Compound  Symmetry  Case  Theory  Remark  Result
one aluminum atom replacing a host atom in the outermost atomic plane of the stepped (321) face of molybdenum  -  -  RPBE on rescaled rev-vdW-DF2 geometries  the same calculation in rev-vdW-DF2 missed its lab check on pure metals  substitutional formation energy E_form (Al supplied by solid aluminum, Mo removed to solid molybdenum) -1.37 eV; segregation energy E_seg with respect to the same type of site at a depth of 4.0 Å (negative if this site is favoured) -0.87 eV
p(2×2) asymmetric-dimer reconstruction of clean Si(100)  -  Si atom (in SiH3; bonded to 3 H, and to Si of the surface; one of 2 alike) of reacted Si2H6 (split into 2 × SiH3 (on Si)), adsorbed at an areal density of 0.85/nm²  HSE06 ΔSCF on r2SCAN+rVV10 geometries  its lab check passed, but had no case like this; other products may be lower  Si 2p3/2 core-electron binding energy (CEBE) from the adsorbate-free substrate's vacuum level on a scale anchored to one measured line 104.94 eV; EB(Si 2p3/2) − EB(substrate Si 2p3/2) 0.64 eV
BaTiO3 (perovskite, 8 f.u. cell, 1 Ge in place of Ti)  -  unstressed R3m structure, pseudo-cubic axes ordered a ≤ b ≤ c  r2SCAN+rVV10  not checked against measurements; the cell is polar, so this may be a frozen ferroelectric's response; includes local shifts around the defects  polarization estimated from nominal ionic charges 17.4 μC/cm²
ZnInGaO4  R3m  Pt on Zn's site  DD-RSH-CAM  spin-orbit coupling matters here, and is left out; less sure for a partly filled d or f shell; the host's gap may be too wide  (3+/2+) thermodynamic transition level below the conduction band edge 3.41 eV; (2+/+) thermodynamic transition level above the valence band edge 2.16 eV; (2+/+) thermodynamic transition level below the conduction band edge 2.31 eV; (+/0) thermodynamic transition level above the valence band edge 3.14 eV; (+/0) thermodynamic transition level below the conduction band edge 1.33 eV
trisilicon tetranitride  -  PKA on the Si sublattice, β-Si3N4 structure, bonded to 4 N, 182-atom cell at 0 K, kicked along [0.18 -0.36 0.18 -1], 49° from pointing at a bonded neighbour, on a line that passes 0.8 Å from the Si atom 4.1 Å ahead, one trajectory after a recoil of 67.5 eV  HSE06 on r2SCAN geometries  not checked against measurements  trajectory's peak potential energy above that of the defect-free crystal 49.11 eV
SiHCl3 adsorbed on Si-terminated TiSi(210) (axes b < c < a)  -  -  detailed balance with unit sticking on rev-vdW-DF2  this method missed its lab check on binding energies; some starts fell apart, so it may be short-lived  log10 of the thermal desorption rate constant k_des in s⁻¹ at 200 °C 1.7; log10 of the thermal desorption rate constant k_des in s⁻¹ at 300 °C 4.3; log10 of the thermal desorption rate constant k_des in s⁻¹ at 400 °C 6.1
Y in place of Hf at the 180° domain wall on (100) in polar orthorhombic (Pca21) Hf0.5Zr0.5O2  -  with the tetragonal pattern kept and the polar layers in register, cations ordered in planes that alternate along c, charge -1, defect at (0, 0, 0) of the non-polar parent's cell, one defect per 51 Å² of wall, wall moving with oxygen staying in its cation tetrahedron  r2SCAN on r2SCAN+rVV10 geometries  not checked against measurements; the fixed cell favours places midway through a step; depends on the cell's width; uncorrected for its images' field, which can attract the wall  barrier to the wall stepping through the defect in the more favorable direction 0.053 eV; activation energy for the domain wall to step through the defect (harder direction) 0.055 eV; overall migration barrier of the domain wall past the defect in the easier direction 0.351 eV; Ea for domain-wall motion past the defect (overall, hard direction) 0.386 eV
c-diindium trioxide  -  Fe interstitial (Fe_i), q = +3, 5 unpaired spins, without phonon-carrier scattering  r2SCAN + T-matrix and Boltzmann transport  this method missed its lab check on dopants that give free carriers; the defect's scattering is probably a little low; leaves out scattering by the defect's spin or reorientation; rough, as it's largely extrapolated to long waves  κph (T = 300 K, n_def = 1 × 10²¹ cm⁻³) 2.76 W/m·K
AlEt3 adsorbed on bare α-Al2O3(0001)  -  coverage 0.73 per nm², reacted: split into AlC2H5 (on O) and 2 × C2H5 (on Al), 2 Al-C bonds opened  rev-vdW-DF2//r2SCAN+rVV10  not checked against measurements; counts from the monomer, though the vapour can be largely dimers; other products may be lower  reactive adsorption energy relative to the gas-phase molecule (negative = exothermic) -4.32 eV
low-cristobalite SiO2(101) (single-silanol coverage: 4.9 nm⁻²)  -  band of the torsion of CH3 bonded to C (one mode per cell) at the reacting site after the step O-H* + Si(nPr)Cl3 → O-Si(nPr)Cl2* + HCl, cell area 1.6 nm²  PBEsol  not checked against measurements; the product may have lower forms; less sure, as it couples to atoms that were held  infrared intensity I⊥ (per cell, field perpendicular to the surface plane) 0.3 km/mol
hydrogenated amorphous silicon carbide (SiC:H) with 42% H (modelled as Si40C44H60)  -  one H2O molecule  rev-vdW-DF2 on r2SCAN+rVV10 geometries  not checked against measurements; the glass is a bond-switching model; in some cells a lower path may be missing, or what the saddle joins is unconfirmed, or the barrier is only a lower bound for its path  median activation energy of permeability for 5 model cells (peak of the lowest-barrier path across the glass, gas-phase reference) 1.05 eV; median Ea for diffusion (highest transition state on the easiest route through the glass vs. the most stable site, n = 5 cells) 1.52 eV
wurtzite beryllium monoxide  No. 186  substitutional Hf on the Be site (Hf_Be), defect charge +2, conc. 1E20 cm-3, w/o free-carrier scattering, directional avg.  PBEsol (partly with r2SCAN force constants) + T-matrix and Boltzmann transport  the same calculation in r2SCAN missed its lab check on dopants that give free carriers; the defect's scattering is probably a little low; rough, as a distortion around the defect is nearly unstable  lattice thermal conductivity κL at 200 K 136 W/m·K; lattice thermal conductivity κL at 400 K 113 W/m·K; lattice thermal conductivity κL at 600 K 85.9 W/m·K
germanium  -  Mn substitutional (Mn_Ge), most stable geometry for each charge state  HSE06  -  lowest principal elastic dipole moment at charge -1 and EF = Ev (positive sign: defect expands the lattice) -2.2 eV; intermediate principal value of the elastic dipole tensor (positive = expansive) for charge state -1, Fermi level at the VBM 5.6 eV; largest principal value of the elastic dipole tensor in charge state -1 with the Fermi level at the VBM (positive for lattice expansion) 5.6 eV
NbSi2  P6222  Ni on Si's site  r²SCAN  not checked against measurements  defect formation energy relative to the lowest-energy Ni site at the Nb-rich limit where a native defect becomes spontaneous 0.00 eV; defect formation energy relative to the lowest-energy Ni site at the Si-rich limit where a native defect becomes spontaneous 3.18 eV; formation energy above that of the most favorable Ni site, for chemical potentials at the middle of their allowed range 0.00 eV
surface reaction CH3C(CH)(CH3)NH2* + O* ⟶ CH3C(C)(CH3)NH2* + OH* on the Ru(0001) slab  -  -  r2SCAN+rVV10//rev-vdW-DF2  the same calculation in rev-vdW-DF2 missed its lab check  activation barrier with respect to the separately adsorbed reactants 1.48 eV
activated complex of the gas-phase reaction in which Si2H6 silylates MoF5 to yield Mo(SiH3)F4 and SiH3F  -  reaction path with 2S+1 = 2  ωB97X-D3(BJ)  -  Mo-F distance (breaking bond) 2.31 Å; Mayer bond index of the breaking Mo···F bond 0.21; length of the Si-Si bond being cleaved 2.50 Å; Mayer bond-order index for the dissociating Si-Si bond 0.47; length of the forming Mo–Si bond 2.51 Å; Mayer bond order between the bond-forming Mo and Si atoms 0.81
the gas-phase dissociation GeCl3(NEtMe)⁺ → GeCl3 + NEtMe⁺ (rearranged)  -  -  ωB97M-V//ωB97X-D3(BJ)  not checked against measurements; the ion is at best metastable  dissociation energy at 0 K -0.13 eV
cubic trimolybdenum silicide  No. 223  substitutional Ni on the Si site (Ni_Si)  LAK + defect scattering theory  not checked against measurements  specific residual resistivity (dilute limit) 11.1 μΩ cm per at.%
Si diffusion in bulk fcc Al  -  -  PBEsol  the same calculation in r2SCAN missed its lab check  vacancy-mediated migration barrier of substitutional Si on Al sites, as an Si–vacancy pair 0.57 eV
added Mo atom in a-Ru50Ta50  -  inserted into the largest voids, then relaxed, average over sites  r²SCAN  a learned potential made the glass  atoms-in-molecules (AIM) charge on Mo in its relaxed site 0.09 e; Bader atomic volume of Mo in the relaxed resting position 15.3 Å^3; Mo magmom, relaxed site 0.0 Bohr magnetons; dNN of Mo at its relaxed site 2.45 Å
gas-phase monomerization of [InCl3]2  -  -  B2GP-PLYP-D3(BJ)//ωB97X-D3(BJ)  not checked against measurements  bond dissociation energy (BDE) at 0 K 1.43 eV
molybdenum adatom on a free-standing trigonal-prismatic (2H) MoTe2 monolayer  -  -  HSE06  the same atoms are lower as another defect; such sites, shapes and spins missed their lab check  net spin magnetic moment (q = +1) 5 Bohr magnetons; net spin magnetic moment (q = 0) 6 Bohr magnetons
CaPd2P2  I4/mmm  averaged over orientations, single crystal with fully diffuse surfaces  PBEsol + a Boltzmann size-effect model  not checked against measurements; its bulk resistivity comes from a calculation that missed its lab check  295 K resistivity of a 5 nm-thick film 35.9 uOhm cm; 295 K resistivity of a 10 nm-thick film 28.6 uOhm cm; 295 K resistivity of a 20 nm-thick film 24.8 uOhm cm; 295 K resistivity of a 50 nm-thick film 22.5 uOhm cm
the gas-phase dissociative ionization e⁻ + TeMeBr → TeBr⁺ + CH3 + 2 e⁻  -  -  PBE0-D3(BJ)//ωB97X-D3(BJ)  not checked against measurements  0 K thermochemical threshold energy 10.82 eV
Ca3Hf2O7 in the Ruddlesden-Popper structure  -  orthorhombic Cmc2_1, stress-free, axes of the undistorted Ruddlesden-Popper cell, a ≤ b  PBEsol on r2SCAN+rVV10 geometries  not checked against measurements  average Born effective charge of Ca along the a axis 2.37 e; mean Born effective charge Z*bb of Ca 2.37 e; Born effective charge along c averaged over all Ca ions 2.47 e; average Born effective charge of Hf along the a axis 5.55 e; mean Born effective charge Z*bb of Hf 5.55 e; Born effective charge along c averaged over all Hf ions 5.11 e
hydrolytic Si–N scission by liquid H2O in a Si(OH)3-NH2 cluster representing silicon nitride  -  +3 explicit H2O, pure H2O, associative  ωB97M-V/C-PCM//B3LYP-D4  this method missed its lab check; the change with temperature is unreliable; ωB97M-V's Si-N barriers are far below those from measured etch rates  log10 of the pseudo-first-order Eyring rate constant per bond in s⁻¹ at 80 °C in pure water 3.6; log10 of the pseudo-first-order Eyring rate constant per bond in s⁻¹ at 160 °C in pure water 3.6
Pd2Al3  P-3m1  randomly placed Al atoms on Pd sites, 6.0 per 100 lattice sites, or 15% of the Pd sites  PBEsol  -  Fermi-level DOS per atom 0.22 states/(eV atom)
wurtzite AlN co-doped with Mg (16.7% of cation sites) and Ti (16.7% of cation sites)  -  (0001) thin film under +3% biaxial strain, one quasirandom Al32Mg8Ti8N48 supercell, monodomain state  LDA  not checked against measurements  e31 piezoelectric coefficient -0.60 C m⁻²; e15 piezoelectric coefficient -0.09 C m⁻²; e31,f piezoelectric coefficient of a substrate-clamped film -4.56 C m⁻²
wz-GaN with a cation-site Lu concentration of 16.7%  -  film orientation (0001), -2% biaxial strain, Ga40Lu8N48 simulation cell, one quasi-random structure  HSE06 on r2SCAN+rVV10 geometries  this method missed its lab check  theoretical E_gap (counting any defect levels) 3.43 eV
first transition state in the aqueous cleavage of the Si-H bond of SiH2(SiH3)-H (a cluster model of silicon) by OH⁻  -  3 further explicit waters, etchant at 1 mol/L, associative path; at this point: Si-O forms  B3LYP-D4/C-PCM  -  internuclear distance of the scissile Si–H bond to the leaving group 1.484 Å; modulus of the imaginary frequency ωi 105 cm^-1; length of the forming Si–O bond 2.349 Å; angle θ between the incipient bond and the bond to the leaving group (LG) 78 degrees
orthorhombic titanium(IV) fluoride  No. 62  -  optB88-vdW//rev-vdW-DF2  not checked against measurements; has imaginary modes  heat of formation at 298 K from solid titanium and F2 gas at 1 bar, with harmonic phonons -3.504 eV/atom
amorphous TiO2 with 4.1 OH/nm²  -  MoO2Br2 adsorbed, 1.46 nm² supercell  r2SCAN+rVV10  one patch of a glass that a learned potential made  nearest-neighbour distance from the molecule's Mo to surface O 2.16 Å; nearest-neighbour distance from the molecule's O to surface Ti 2.20 Å; nearest-neighbour distance from the molecule's Br to surface Ti 3.09 Å; maximum relative elongation of the molecule's Mo–Br bonds on adsorption 10 %; net Bader charge of the adsorbed molecule -0.10 e